Computed values

1. 2H-WS$_{2}$ (space group P63/mmc) with I replacing 2.08% of the S atoms (7.7×10²⁰ cm⁻³), bulk layered material, ordered neutral dopants, lattice constants fixed at pristine r2SCAN+rVV10 values, SOC neglected: LAK on r2SCAN+rVV10 geometries (remark: not checked against measurements; its carriers are neither clearly free nor bound) percentage contribution of iodine to the conduction band minimum (CBM) 2.5 %, CBM exchange splitting ΔE$_{ex}$ (minority − majority) 0.021 eV